First-principles data

We ran r2SCAN on tetragonal Ba2In4GaAl3 (P-4m2) and found that its electrons per atom (filled shells, Ga 4s) is 1.2, its band centre from the Fermi level (filled shells, Ga 4s) is -6.02 eV, its electrons per atom (filled shells, Ga 4p) is 2.2, its band centre from the Fermi level (filled shells, Ga 4p) is -3.03 eV, its electrons per atom (filled shells, Al 3p) is 2.3 and its band centre from the Fermi level (filled shells, Al 3p) is -2.91 eV. We ran r2SCAN on cubic Co3PtN (Pm-3m) and found that its colour CIELAB (L*) is 81, its colour CIELAB (a*) is -6, its colour CIELAB (b*) is 6 and its colour CIELAB (C*) is 8. We ran r2SCAN on orthorhombic CaLaGa4 (Immm) and found that its plasma frequency is 2.51 eV, its rms Fermi velocity is 3.68 ×10⁵ m/s, its resistivity times mean free path is 31.6 ×10⁻¹⁶ Ω m², its lowest plasma frequency is 1.85 eV, its highest plasma frequency is 3.10 eV and its resistivity times mean free path along best axis is 21.5 ×10⁻¹⁶ Ω m². When TlPO3 (P-421c) is calculated with r2SCAN, the electrons per atom (filled shells, O 2p) is 5.0 and the band centre from the valence band top (filled shells, O 2p) is -3.46 eV. We ran r2SCAN on tetragonal Mg30CdZnO32 (P4/mmm) and found that its bulk over shear modulus is 1.31, its longitudinal sound speed is 9.28 km/s, its transverse sound speed is 5.71 km/s, its mean sound speed is 6.30 km/s, its Debye temperature is 887 K and its minimum lattice thermal conductivity is 2.6 W/(m K). We ran r2SCAN+rVV10 on monoclinic Y6SbAs3Se2 (C2/m) and found that its field gradient Vzz (Sb) is 1.71 ×10²¹ V/m², its field gradient's asymmetry (Sb) is 0.22, its quadrupole coupling size (Sb) is 22.4 MHz, its highest NQR line (Sb) is 6.67 MHz, its field gradient Vzz (Se) is -1.23 ×10²¹ V/m² and its field gradient's asymmetry (Se) is 0.31. When HgSnS (Cmcm) is calculated with r2SCAN+rVV10, the elastic constant (C44) is 5.6 GPa, the elastic constant (C55) is 11.0 GPa and the elastic constant (C66) is 18.4 GPa. When KLaFe(CN)6 (P-31c) is calculated with r2SCAN, the calculated band gap is 3.81 eV. When monoclinic Li4YTaO6 (C2) is calculated with r2SCAN, the electron density of states mass is 1.9 m_e, the effective density of conduction states at 300 K is 6.5e+19 per cm³, the distance to the next conduction band is 0.36 eV, the hole mass is 2.9 m_e, the hole density of states mass is 6.6 m_e and the effective density of valence states at 300 K is 4.3e+20 per cm³. When rhombohedral AuCrS2 (R3m) is calculated with HSE06, the calculated band gap is 1.75 eV. We ran r2SCAN on monoclinic Sr4PdAu2 (Cm) and found that its nearest neighbours (Pd–Au) is 2.93 Å, its nearest neighbours (Au–Au) is 3.03 Å, its nearest neighbours (Sr–Pd) is 3.08 Å and its nearest neighbours (Sr–Au) is 3.19 Å. We ran r2SCAN+U on tetragonal CrNb2O6 (P42/mnm) and found that its nearest neighbours (Cr–O) is 1.96 Å and its nearest neighbours (Nb–O) is 2.00 Å. We ran r2SCAN on tetragonal TaNb2In (P4/mmm) and found that its unscreened plasma energy of free electrons is 3.62 eV, its least unscreened plasma energy over polarisations is 3.21 eV, its lowest plasmon is 18.98 eV, its plasmonic quality −ε1/ε2 at 633 nm is 0.11, its sunlight absorbed by an opaque piece is 39 % and its daylight through a 10 nm film is 19 %. We ran r2SCAN on double perovskite strontium gallium tantalate (Fm-3m) and found that its elastic constant (C11) is 307 GPa, its elastic constant (C12) is 122 GPa and its elastic constant (C44) is 112 GPa. When orthorhombic BaPdIn (Pbcm) is calculated with r2SCAN, the volume is 27.9 Å³ per atom. When Ca2NiAgN (P4/mmm) is calculated with r2SCAN, the interband ε2 (3 eV) is 7.9 and the interband ε2 (5 eV) is 3.4.